Compound  System  Theory  Δz of O from the topmost clean-surface atoms (positive outward) [Å]  O–Ru NN distance [Å]  Minimum separation between this O and the remaining O adatoms [Å]  q_Bader(O) [e]
subsurface interstitial O in stepped Ru(10-15)  O coverage 14.8 atoms/nm² (15 per cell), most weakly bound atom at its most stable site 2.15–4.3 Å below the surface, the rest staying adsorbed  rev-vdW-DF2  -4.51  1.88  4.97  -0.92